DFT results

crystal	case	theory	remark	smallest bonded Ir–Ir distance [Å]	d<sub>max</sub>(Ir–Ir) [Å]	substrate–adsorbate bond distance d(Ir–C) [Å]
Ir(111), with a quarter layer of O in fcc hollows (2×2)	surface Ir atom (bonded to 9 Ir, and to C of the adsorbate; 1.1 Å below the adsorbate-free surface's top heavy atom; one of 2 alike) beside intact adsorbed MgCp2, coverage 0.98 per nm²	r2SCAN+rVV10	partly dissociated, with a bond stretched by over 18%	2.71	2.81	2.30